diffusion of Ga along the coincidence interface between Rh(111) and Ti-terminated TiN(111), periodic interface cell with 16:13 surface cells, 13.9° between the lattices, TiN strain -0.4% × -0.4% by RPBE (remark: the same calculation in r2SCAN missed its lab check; an idealized interface; metastable, as the host can rebuild around the defect) → Ga_Rh–V_Rh pair migration barrier along [-101] 1.59 eV, Ga_Rh–V_Rh pair migration barrier along [1-21] 1.59 eV